[DFT (r2SCAN)] Ag2MgGeTe4 (I-4), temperature: 300: lattice thermal conductivity in its best direction at 300 K by the Boltzmann equation in r2SCAN = 1.06 W/(m K), mean lattice thermal conductivity with one isotope of each element at 300 K by the Boltzmann equation in r2SCAN = 1.06 W/(m K), share of the heat-carrying phonons' scattering that is by four-phonon collisions at 300 K by the Boltzmann equation in r2SCAN = 25.3 %, free path beyond which half of the heat is carried at 300 K by the Boltzmann equation in r2SCAN = 52.3 nm, lattice thermal conductivity along a at 300 K by the Boltzmann equation in r2SCAN = 1.06 W/(m K), lattice thermal conductivity along b at 300 K by the Boltzmann equation in r2SCAN = 1.06 W/(m K)